[r²SCAN] NaHoGeO4 (Pnma), (101) surface: surface energy γ = 1.1 J/m²
[PBEsol] TiNb₂B₄(114) surface (No. 71): surface energy γ = 3.5 J/m²
[RPBE] BiIn₃Se₂(211) surface (No. 139): surface energy γ = 0.1 J/m²
[r²SCAN] Mg2HgS3 (Cmc21), (110) surface: surface energy γ = 0.4 J/m²
[r2SCAN+rVV10] β-Sn (I41/amd), (101) surface: surface energy γ = 0.6 J/m²; vs lab value: Sn (I41/amd): mean surface energy = 0.685 J/m² (at the melting point)
[PBEsol] CoAl₅(310) surface (No. 140), no spin: surface energy γ = 1.5 J/m²
[r2SCAN+rVV10] AgCd₂AlTe₄(102) surface (No. 121): surface energy γ = 0.4 J/m²
[r²SCAN] Sc2Ir5GeB2 (P4/mbm), (110) surface, another cut: surface energy γ = 2.2 J/m²
[r²SCAN] ScPd₂Sn₂(011) surface (No. 59): surface energy γ = 1.1 J/m²
[r2SCAN+rVV10] marcasite-type OsP2 (Pnnm), (010) surface: surface energy γ = 2.3 J/m²
[r²SCAN] K₃I₂Br(213̄2) surface (No. 164): surface energy γ = 0.2 J/m²
[r²SCAN] LiGeTaO₅(110) surface (No. 15): surface energy γ = 1.2 J/m²